Calculated properties

compound & symmetry & method & Debye characteristic temperature from elastic data [K] \\
\hline
BaNiLiGa & R3m & DFT-PBEsol & 195.6 \\
Ga2TaNbO8 & P2 & hybrid DFT (HSE06) & 541.1 \\
MgCd2Zn2Te5 & R3m & DFT-PBEsol & 181.5 \\
CsRb$_{3}$Se$_{2}$ & P$\bar{4}$m2 & DFT-PBEsol & 127.8 \\
In$_{5}$P$_{2}$As$_{3}$ & Imm2 & PET-OMat-S+D3(BJ) (machine-learned potential) & 254.2 \\
Hf$_{4}$C$_{3}$O & Cmmm & DFT-PBEsol & 525.8 \\
NbRuCo$_{2}$ & P4/mmm & hybrid DFT (HSE06) & 546.1 \\
Cs$_{2}$PbF$_{2}$Cl$_{2}$ & I4/mmm & DFT-PBEsol & 163.8 \\
In$_{2}$Ga$_{3}$BP$_{6}$ & Pmm2 & PET-MAD-S 1.6 (machine-learned potential) & 406.2 \\
Cr$_{2}$RuIr$_{5}$ & I4/mmm & PET-OMat-S (machine-learned potential) & 457.2 \\
Ba$_{3}$S$_{2}$Se & P$\bar{3}$m1 & DFT (r2SCAN) & 239.6 \\
MgSn$_{2}$Sb$_{2}$ & Cmc2$_{1}$ & DFT (r2SCAN) & 153.7 \\
SrMgS$_{2}$ & P4/mmm & DFT-PBEsol & 405.1 \\
BiGaO$_{2}$S & P4mm & DFT-PBEsol & 331.1 \\
Ba4PbTeSe4 & I4/m & DFT-PBEsol & 196.0 \\
SrIrGe$_{2}$ & R$\bar{3}$m & DFT-PBEsol & 241.0 \\